DFT results

MgZn$_{5}$O$_{6}$ [#8] was studied in MACE-MPA-0 (machine-learned potential), where its incompressibility equals 129 GPa.